- cubic ZrV₂₆(211) slab (Im3̄m): DFT-r2SCAN workfunction 3.96 eV
- CaLu2Hf3N6 (C2/m): DFT-r2SCAN total magnetic moment per atom 0.00 μB per atom
- orthorhombic ReNiSiP (Pmn2₁): DFT-r2SCAN calculated band gap 0.22 eV
- orthorhombic NbRuBe (Pmma): DFT-r2SCAN compression modulus 232 GPa
- trigonal SnMo₃O₈ (P3m1): DFT-HSE06 calculated band gap 2.44 eV
- orthorhombic HfTi₂C (Cmmm): DFT-r2SCAN volume 15.6 Å3/atom
- orthorhombic CsZr₄Si₄Te₄(010) slab (Cmmm), another cut: r²SCAN+rVV10 surface energy 0.43 J/m²
- cubic TiPdGe (F4̄3m): DFT-r2SCAN E_f -0.67 eV per atom